According to DFT (r2SCAN), KC3O3 (Fddd) has a ΔE(VB1–VB2) of 0.00 eV.
According to r²SCAN+rVV10, LiAg5Br6 (No. 156) has a ΔE(VB1–VB2) of 0.00 eV.
According to r²SCAN+rVV10, Rb6OSe2 (No. 164) has a ΔE(VB1–VB2) of 0.00 eV.
According to r²SCAN+rVV10, Rb4CaBr6 (No. 167) has a ΔE(VB1–VB2) of 0.00 eV.
At the r²SCAN+rVV10 level, Rb5Nb2S4Cl9 (No. 71) shows a ΔE(VB1–VB2) of 1.03 eV.
According to r²SCAN+rVV10, C14H24Br3CoN4 (No. 2) has a ΔE(VB1–VB2) of 0.08 eV.
According to DFT (r2SCAN), AlTaO4 (No. 65) has a ΔE(VB1–VB2) of 0.42 eV.
At the r²SCAN+rVV10 level, C18H13Cl2NO2 (P-1) shows a ΔE(VB1–VB2) of 0.03 eV.
At the r²SCAN+rVV10 level, ordered K0.5Li0.5AgCl2 (No. 23) shows a ΔE(VB1–VB2) of 1.47 eV.
At the r²SCAN+rVV10 level, LaAgTeSe (No. 166) shows a ΔE(VB1–VB2) of 0.00 eV.
According to r²SCAN+rVV10, Ba6Te3SeS2 (No. 12) has a ΔE(VB1–VB2) of 0.00 eV.
According to DFT (r2SCAN), TbSF (No. 129) has a ΔE(VB1–VB2) of 0.00 eV.
At the r²SCAN+rVV10 level, MgCl2·H2O (No. 62) shows a ΔE(VB1–VB2) of 0.00 eV.
According to DFT (r2SCAN), GeSi3O8 (P3221) has a ΔE(VB1–VB2) of 0.00 eV.
According to r²SCAN+rVV10, CeAs2O6F2 (No. 164) has a ΔE(VB1–VB2) of 0.31 eV.
According to DFT (r2SCAN), Zn3OF4 (No. 9) has a ΔE(VB1–VB2) of 0.04 eV.